Computed values

## tetragonal Cu4 Li2 S8 Ta1 V1(001) surface (space group P-42m)
r²SCAN results
remark: may be polar
E_surf: 0.51 J/m²

## hexagonal N3 Re4 Ti1 (space group P63/mmc)
r²SCAN results
shear modulus: 229 GPa
Young's modulus E: 575 GPa

## tetragonal B1 Be2 Cu1 S4 (space group I-4)
HSEsol results
total magnetic moment per atom: 0.00 μB per atom

## monoclinic Mg1 P4 Si2 Zn1 (space group P21)
an optimally tuned hybrid (PBE-based, with a spin-orbit correction) results
calculated Eg^dir − Eg (optimally tuned hybrid): 0.00 eV

## trigonal Lu1 Sc1 Te2 (space group P-3m1)
r²SCAN results
shear modulus: 34 GPa
Young's modulus E: 88 GPa

## tetragonal Cs1 Ge2 Ni2 (space group I4/mmm)
r²SCAN results
bulk elastic modulus: 33 GPa

## tetragonal H2 Li1 Pd1 (space group P4/mmm), spin-orbit: if heavy
r²SCAN results
r2SCAN logarithmically averaged phonon energy ħω_log, with the spin-orbit coupling correction if any: 47.9 meV
London magnetic penetration depth of the defect-free crystal (r2SCAN plus any SOC correction): 37 nm
coherence length ξ of the defect-free superconductor from r2SCAN, with any correction for spin-orbit interaction: 520 nm
r2SCAN pairing gap variation over the Fermi surface, with spin-orbit correction if any: 145 %
λep⟨(ħω)²⟩ in r²SCAN, including any correction for spin–orbit coupling: 2966 meV²

## rhombohedral Fe6 La1 Ni2 Sb24 Tl1 (space group R-3)
r²SCAN results
mass per unit volume: 8.06 g/cc
signed distance to the hull of all other phases (positive above): 27 meV atom⁻¹
atomization energy per atom: 3.17 eV per atom